DFT results

In_As close to the HfO2–InAs(001) interface, InAs In-terminated, 5.0 Å into the InAs from interface 2, the lower cation-terminated (001) face of InAs against HfO2, at a site bonded to 4 In by hybrid DFT (HSE06) (remark: one site in one model; one charge is only metastable; includes a wider rearrangement of the stack; this method missed its lab check) -> transition level above valence band of InAs (+3/+2) -0.18 eV, transition level below conduction band of InAs (+3/+2) 0.43 eV, transition level above valence band of amorphous HfO2 (+3/+2) 1.92 eV, transition level below conduction band of amorphous HfO2 (+3/+2) 3.63 eV